| crystal | symmetry | system | functional | remark | energy of formation [eV/atom] | experiment |
|---|---|---|---|---|---|---|
| Ag$_2$Au$_5$In$_3$Ni$_2$ | Imm2, no. 44 | - | DFT-PBEsol | - | -0.10 | - |
| InScTe$_3$ | Cmc2$_1$, no. 36 | - | DFT-r2SCAN | doubtful: it includes the strain energy of another functional's geometry | -0.94 | - |
| YInSe3 | R3m | sheet, 1 layer | rev-vdW-DF2 | doubtful: it includes the strain energy of another functional's geometry | -1.12 | - |
| Si$_8$Ti$_5$Zr$_3$ | Pm, no. 6 | - | DFT (LDA) | doubtful: it includes the strain energy of another functional's geometry | -0.88 | - |
| Al$_2$Ca$_4$Cu$_3$Zn$_3$ | Pm, no. 6 | - | DFT-r2SCAN | - | -0.26 | - |
| Co$_2$Rh$_3$Ru$_3$ | R$\bar{3}$m, no. 166 | - | SevenNet-l3i5 (machine-learned potential) | - | 0.10 | - |
| Ag$_3$Bi$_2$CsRb$_2$ | R$\bar{3}$m, no. 166 | - | DFT-PBEsol | - | -0.24 | - |
| Br$_6$Cu$_2$Mo | R$\bar{3}$, no. 148 | free-standing 2D crystal, 1 layer | rVV10 | - | -0.58 | - |
| Al5InGa2Sb4As4 | P1 | - | SevenNet-l3i5+D3(BJ) (machine-learned potential) | - | -0.04 | - |
| FeP$_4$Ru | P2/m, no. 10 | - | DFT-PBEsol | - | -0.68 | - |
| Cs$_2$PdS$_2$ | Cmc2$_1$, no. 36 | - | DFT-PBEsol | - | -0.93 | - |
| tetragonal CaO$_3$Ti | - | - | DFT-PBEsol | - | -3.26 | CaO3Ti (Pnma): formation enthalpy = -1660.6 kJ/mol (298 K) |
| Pb$_3$SSn$_2$Te$_4$ | Imm2, no. 44 | - | PET-MAD-S 1.6 (machine-learned potential) | - | -0.45 | - |
| BaCrCuTe$_3$ | P2$_1$/m, no. 11 | - | MS1 | doubtful: it includes the strain energy of another functional's geometry | -0.80 | - |
| AsMoP | P1, no. 1 | - | DFT-HSE06 | doubtful: it includes the strain energy of another functional's geometry | -0.43 | - |
| Cu2HfS3 | P21/m | - | rev-vdW-DF2 | doubtful: it includes the strain energy of another functional's geometry | -1.00 | - |
| Ag4HgGe2S7 | Cc | - | WC | doubtful: it includes the strain energy of another functional's geometry | -0.23 | - |
| TiVAl2 | I4/mmm | - | DFT-PBEsol | - | -0.31 | - |
| Bi$_3$Hf$_4$Sb$_5$ | Fmm2, no. 42 | - | PET-MAD-S 1.6 (machine-learned potential) | - | -0.28 | - |
| BeAg2GeS4 | I-4 | - | BEEF-vdW | doubtful: it includes the strain energy of another functional's geometry | -0.48 | - |
| BaSc2As2 | I4/mmm | - | SCAN+rVV10 | doubtful: it includes the strain energy of another functional's geometry | -1.21 | - |
| CaMg$_2$O$_8$P$_2$ | P$\bar{3}$, no. 147 | - | BEEF-vdW | doubtful: it includes the strain energy of another functional's geometry | -2.79 | - |
| RbNiInCl6 | P312 | - | DFT-r2SCAN | - | -1.50 | - |
| Nb$_3$O$_8$V | C2/m, no. 12 | - | DFT-PBEsol | doubtful: two programs disagree under PBEsol | -2.45 | - |
| CoNi | Pnma | - | DFT-r2SCAN | - | -0.03 | - |
| CoNi$_2$ | Immm, no. 71 | - | DFT-PBEsol | - | -0.02 | - |
| Pt$_2$Sc$_3$ | P$\bar{3}$m1, no. 164 | - | WC | doubtful: it includes the strain energy of another functional's geometry | -1.06 | - |
| BeCu2I4 | I-42m | - | SG4 | doubtful: it includes the strain energy of another functional's geometry | -0.39 | - |
| Ag$_4$AuBiSbSn | I2$_1$2$_1$2$_1$, no. 24 | - | PET-MAD-S 1.6 (machine-learned potential) | - | 0.12 | - |
| BiNO$_4$ | Aem2, no. 39 | - | DFT (LDA) | doubtful: it includes the strain energy of another functional's geometry | -0.91 | - |
| Ru$_4$Ta$_5$W | P4/mmm, no. 123 | - | DFT-PBEsol | - | -0.27 | - |
| Mo$_2$Os$_2$TaV$_3$ | Pn$\bar{3}$m, no. 224 | - | DFT-r2SCAN | - | -0.35 | - |